We ran ωB97M-V//ωB97X-D3(BJ) on gaseous ZrCl3(dmae) (name: trichloro(2-dimethylaminoethoxo)zirconium) and found that its Zr 4d character of the added electron's orbital in the geometry-optimised anion is 73 %, its Cl 3p character of the added electron's orbital in the geometry-optimised anion is 11 %, its Zr 5s character of the added electron's orbital in the geometry-optimised anion is 6 %, its fraction of the relaxed anion's excess-electron orbital outside the occupied free-atom shells is 9 % and its r_rms of the extra electron's orbital in the relaxed anion is 1.7 Å.